First-principles data

r2SCAN+U+rVV10 gives Br8Fe2MnTl (Cm, No. 8) an electron density-of-states effective mass of 8.2 mₑ, an effective density of states in the conduction band at 300 K of 5.9e+20 cm⁻³, an E(next same-spin CB) − E(lowest CB) of 0.09 eV, an absolute energy difference between the majority- and minority-spin conduction band edges of 2.44 eV, an effective mass (holes) of 7.2 mₑ and a m*_DOS,h of 5.0 mₑ.